First-principles data

crystal; system; functional; remark; result
isolated F⁰–K⁰ atom pair; most stable electronic state found within the spin-unrestricted approach; scalar-relativistic Hartree-Fock; unlike r2SCAN's; "net number of unpaired spins (0.125 Å apart) 2; net number of unpaired spins (0.15 Å apart) 2; net number of unpaired spins (0.2 Å apart) 2; net number of unpaired spins (0.25 Å apart) 2; net number of unpaired spins (0.3 Å apart) 2; net number of unpaired spins (0.35 Å apart) 2"
isolated K⁰–Cd⁰ atom pair; most stable electronic state found within the spin-unrestricted approach; scalar-relativistic r²SCAN; -; net number of unpaired spins (3.5 Å apart) 1
an isolated pair of neutral Ca and Lu atoms; lowest electronic state found, spin-unrestricted; scalar-relativistic PBE0; unlike r2SCAN's; "net number of unpaired spins (0.4 Å apart) 1; net number of unpaired spins (0.6 Å apart) 1; net number of unpaired spins (1.1 Å apart) 3; net number of unpaired spins (2.8 Å apart) 3"
isolated V⁰–Rb⁰ atom pair; most stable electronic state found within the spin-unrestricted approach; scalar-relativistic MP2; "less sure, as one determinant describes the pair poorly; unlike r2SCAN's"; "net number of unpaired spins (2 Å apart) 4; net number of unpaired spins (2.2 Å apart) 4; net number of unpaired spins (2.4 Å apart) 4"
isolated Ca⁰–Bi⁰ atom pair; most stable electronic state found within the spin-unrestricted approach; scalar-relativistic Hartree-Fock; unlike r2SCAN's; "net number of unpaired spins (0.4 Å apart) 3; net number of unpaired spins (0.45 Å apart) 3; net number of unpaired spins (0.5 Å apart) 3; net number of unpaired spins (0.6 Å apart) 3"
isolated Se⁰–Sb⁰ atom pair; most stable electronic state found within the spin-unrestricted approach; scalar-relativistic Hartree-Fock; unlike r2SCAN's; "net number of unpaired spins (0.3 Å apart) 3; net number of unpaired spins (0.4 Å apart) 3; net number of unpaired spins (0.45 Å apart) 3; net number of unpaired spins (0.6 Å apart) 1; net number of unpaired spins (0.7 Å apart) 1"
isolated Rb⁰–Pd⁰ atom pair; most stable electronic state found within the spin-unrestricted approach; scalar-relativistic ωB97M-V; unlike r2SCAN's; net number of unpaired spins (0.4 Å apart) 3
free hafnium atom; lowest-energy state found with spin polarization allowed; scalar-relativistic r²SCAN; lacks spin-orbit coupling, which matters here; net number of unpaired spins 2